First-principles data

With r2SCAN, we obtain for a (1 0 0) slab of Sn3Se2Te (Immm, no. 71) (6.5 Å thick) an average distance from each atom to its closest neighbor of 2.914 angstrom, a film thickness measured between the outermost atomic centers of 4.366 angstrom and a minimum interatomic distance of 2.842 angstrom.
With PBE, we obtain for a (11-20) slab of GaAlNP (P3m1, no. 156) (3.5 Å thick) an average distance from each atom to its closest neighbor of 1.932 angstrom, a film thickness measured between the outermost atomic centers of 2.782 angstrom and a minimum interatomic distance of 1.781 angstrom.
Calculations on the (101) surface of NaGaTe2 (I4/mcm) (10.4 Å film) with PBEsol yield an average distance from each atom to its closest neighbor of 2.744 angstrom, a film thickness measured between the outermost atomic centers of 8.996 angstrom and a minimum interatomic distance of 2.468 angstrom.
Calculations on a (11-20) slab of PtCoO2 (R-3m, no. 166) (5.6 Å thick) with r2SCAN yield an average distance from each atom to its closest neighbor of 1.885 angstrom, a film thickness measured between the outermost atomic centers of 4.218 angstrom and a minimum interatomic distance of 1.837 angstrom.
Calculations on a (1 1 1) slab of fcc nickel (8.0 Å thick) with PBEsol yield an average distance from each atom to its closest neighbor of 2.428 angstrom, a film thickness measured between the outermost atomic centers of 5.938 angstrom and a minimum interatomic distance of 2.428 angstrom.
With PBEsol, we obtain for a (0 1 0) slab of zirconium dioxide (ZrO2) (Pnma, no. 62) (3.4 Å thick) an average distance from each atom to its closest neighbor of 1.955 angstrom, a film thickness measured between the outermost atomic centers of 2.546 angstrom and a minimum interatomic distance of 1.901 angstrom.
Calculations on a (1 1 0) slab of B2 PtAl (10.9 Å thick) with PBE yield an average distance from each atom to its closest neighbor of 2.606 angstrom, a film thickness measured between the outermost atomic centers of 8.822 angstrom and a minimum interatomic distance of 2.553 angstrom.
With r2SCAN, we obtain for a (11-20) slab of ordered Cd0.5Zn0.5Te (P3m1, no. 156) (8.8 Å thick) an average distance from each atom to its closest neighbor of 2.656 angstrom, a film thickness measured between the outermost atomic centers of 7.443 angstrom and a minimum interatomic distance of 2.577 angstrom.
Calculations on the (110) surface of B2 CoFe (Pm-3m) (11.9 Å film) with PBEsol yield an average distance from each atom to its closest neighbor of 2.403 angstrom, a film thickness measured between the outermost atomic centers of 10.01 angstrom and a minimum interatomic distance of 2.338 angstrom.
With PBEsol, we obtain for a (11-20) slab of HfSiC2 (R3m, no. 160) (9.8 Å thick) an average distance from each atom to its closest neighbor of 1.926 angstrom, a film thickness measured between the outermost atomic centers of 8.565 angstrom and a minimum interatomic distance of 1.812 angstrom.
With PBEsol, we obtain for a (1 0 0) slab of HgLiTe (Pnma, no. 62) (15.7 Å thick) (remark: doubtful: the cells may differ in a second way, such as a distortion that only some of them made, so their differences needn't come from the stated change) an average distance from each atom to its closest neighbor of 2.827 angstrom, a film thickness measured between the outermost atomic centers of 14.95 angstrom and a minimum interatomic distance of 2.703 angstrom.
Calculations on a (11-20) slab of InBP2 (R3m, no. 160) (7.3 Å thick) with PBEsol yield an average distance from each atom to its closest neighbor of 2.082 angstrom, a film thickness measured between the outermost atomic centers of 6.537 angstrom and a minimum interatomic distance of 1.916 angstrom.
With PBEsol, we obtain for an isolated sheet of ordered Hf0.5Zr0.5SnSe4 an average distance from each atom to its closest neighbor of 2.675 angstrom, a thickness t measured between outermost atomic centres of 3.175 angstrom, a cell parameter a of 7.475 angstrom, a lattice constant b of 13.26 angstrom, a mean bond length at the Zr site for 6-fold coordination of 2.690 angstrom and a mean bond length at the Hf site for 6-fold coordination of 2.671 angstrom.
Calculations on the (110) surface of HfTiGe2Si2 (F222) (4.4 Å film) with PBE yield an average distance from each atom to its closest neighbor of 2.486 angstrom, a film thickness measured between the outermost atomic centers of 3.772 angstrom and a minimum interatomic distance of 2.433 angstrom.
With PBEsol, we obtain for a (110) surface slab of boron nitride (BN) (thickness ≈ 8 Å, Ga substituted for the outermost B) an average distance from each atom to its closest neighbor of 1.609 angstrom, a thickness t measured between outermost atomic centres of 7.069 angstrom and a d_NN between a substituted site and the rest of the film of 1.893 angstrom.
Calculations on the (110) surface of KHg2 (Imma) (6.7 Å film) with PBE yield an average distance from each atom to its closest neighbor of 3.313 angstrom, a film thickness measured between the outermost atomic centers of 6.099 angstrom and a minimum interatomic distance of 3.144 angstrom.
Calculations on a (0001) surface slab of ruthenium metal (Ru) (thickness ≈ 8 Å, Co substituted for the outermost Ru) with PBEsol yield an average distance from each atom to its closest neighbor of 2.500 angstrom, a thickness t measured between outermost atomic centres of 5.992 angstrom and a d_NN between a substituted site and the rest of the film of 2.500 angstrom.
Calculations on a (0 1 0) slab of Sc2GeHfO7 (Cm, no. 8) (13.2 Å thick) with r2SCAN yield an average distance from each atom to its closest neighbor of 1.879 angstrom, a film thickness measured between the outermost atomic centers of 12.37 angstrom and a minimum interatomic distance of 1.726 angstrom.
Calculations on a (1 1 0) slab of B2 MgSc (10.1 Å thick) with PBEsol yield an average distance from each atom to its closest neighbor of 3.071 angstrom, a film thickness measured between the outermost atomic centers of 8.127 angstrom and a minimum interatomic distance of 3.040 angstrom.
With PBE, we obtain for a (111) surface slab of indium (In) (thickness ≈ 9 Å, Sn substituted for the outermost In) an average distance from each atom to its closest neighbor of 3.130 angstrom, a thickness t measured between outermost atomic centres of 6.730 angstrom and a d_NN between a substituted site and the rest of the film of 3.016 angstrom.
With PBE, we obtain for a (1 0 0) slab of ordered Sn0.6Ge0.4 (P4/mbm, no. 127) (4.0 Å thick) an average distance from each atom to its closest neighbor of 2.962 angstrom, a film thickness measured between the outermost atomic centers of 2.465 angstrom and a minimum interatomic distance of 2.859 angstrom.
With PBEsol, we obtain for a (0 1 0) slab of Ba2LaSbO6 (C2/m, no. 12) (6.1 Å thick) an average distance from each atom to its closest neighbor of 2.150 angstrom, a film thickness measured between the outermost atomic centers of 4.849 angstrom and a minimum interatomic distance of 1.926 angstrom.
With r2SCAN, we obtain for a (1 1 0) slab of tiemannite (mercuric selenide) (17.4 Å thick) an average distance from each atom to its closest neighbor of 2.611 angstrom, a film thickness measured between the outermost atomic centers of 15.71 angstrom and a minimum interatomic distance of 2.604 angstrom.
Calculations on a (0001) slab of LiFe6Ge4 (R-3m, no. 166) (6.4 Å thick) with PBEsol yield an average distance from each atom to its closest neighbor of 2.462 angstrom, a film thickness measured between the outermost atomic centers of 5.112 angstrom and a minimum interatomic distance of 2.430 angstrom.
Calculations on a (1 1 0) slab of β-gallium(III) nitride (15.9 Å thick) with PBEsol yield an average distance from each atom to its closest neighbor of 1.922 angstrom, a film thickness measured between the outermost atomic centers of 14.40 angstrom and a minimum interatomic distance of 1.844 angstrom.
Calculations on a (1 0 1) slab of δ′-dititanium nitride (11.2 Å thick) with PBEsol yield an average distance from each atom to its closest neighbor of 2.002 angstrom, a film thickness measured between the outermost atomic centers of 9.852 angstrom and a minimum interatomic distance of 1.904 angstrom.
Calculations on a (1 0 0) slab of ferroelectric orthorhombic hafnia (5.3 Å thick) with PBE yield an average distance from each atom to its closest neighbor of 2.005 angstrom, a film thickness measured between the outermost atomic centers of 4.559 angstrom and a minimum interatomic distance of 1.989 angstrom.
With PBEsol, we obtain for a (1 0 0) slab of ZrNiSi2 (Pmn21, no. 31) (5.8 Å thick) an average distance from each atom to its closest neighbor of 2.428 angstrom, a film thickness measured between the outermost atomic centers of 4.119 angstrom and a minimum interatomic distance of 2.280 angstrom.
Calculations on a (11-20) slab of Mg3STe2 (P3m1, no. 156) (10.9 Å thick) with PBEsol yield an average distance from each atom to its closest neighbor of 2.578 angstrom, a film thickness measured between the outermost atomic centers of 9.555 angstrom and a minimum interatomic distance of 2.361 angstrom.
With PBE, we obtain for a (1 0 0) slab of TiVO4 (Cmmm, no. 65) (13.0 Å thick) an average distance from each atom to its closest neighbor of 1.848 angstrom, a film thickness measured between the outermost atomic centers of 12.79 angstrom and a minimum interatomic distance of 1.751 angstrom.
With PBE+D3(BJ), we obtain for an isolated sheet of silver difluoride (AgF2) (P21/c, no. 14) (number of layers: 2) an average distance from each atom to its closest neighbor of 2.092 angstrom, a thickness t measured between outermost atomic centres of 5.204 angstrom and a mean layer spacing of 3.469 angstrom.
Calculations on the (110) surface of Ni2Au3Al3 (P4mm) (4.6 Å film) with PBEsol yield an average distance from each atom to its closest neighbor of 2.517 angstrom, a film thickness measured between the outermost atomic centers of 2.685 angstrom and a minimum interatomic distance of 2.364 angstrom.